First-principles data

Task: estimate the DFT-LDA result for the yttrium scandium oxide YSc3O8 (space group Cm, No. 8) (-1.6% (010) biaxial strain).
Answer: theoretical VBM–CBM gap 3.43 eV